Calculated properties

Q: What does r2SCAN+rVV10 give for SF6 adsorbed on bare cubic TaN(100), distorted (coverage 0.65 per nm², reacted: split into SF2 (on Ta) and 4 × F (on Ta), 4 S-F bonds opened) (remark: the thin slab distorts; the surface is metastable, as it has a lower form)?
A: The min. d(S–Ta), adsorbate S to surface Ta is 2.57 Å and the min. d(F–Ta), adsorbate F to surface Ta is 1.90 Å.

Q: What does rev-vdW-DF2 give for H2S adsorbed on the bare (110) facet of Ta (0.81 intact molecules per nm²) (remark: at best metastable, as a reacted form is lower in r2SCAN+rVV10)?
A: The min. d(S–Ta), adsorbate S to surface Ta is 2.53 Å.